DFT results

clean (110) surface of tantalum, surface Ta atom (bonded to 10 Ta, and to Cl of the adsorbate; level with the adsorbate-free surface's top heavy atom; one of 4 alike) beside intact adsorbed MoCl5, coverage 0.81 per nm²; PBEsol ΔSCF on r2SCAN+rVV10 geometries (remark: its lab check passed, but had no case like this; at best metastable, as a reacted form is lower); core-level Ta 4f7/2 binding energy (from the Fermi level, calibrated to one measured line) 22.00 eV; core-level Ta 4f7/2 binding-energy shift (relative to the substrate's own line) 0.44 eV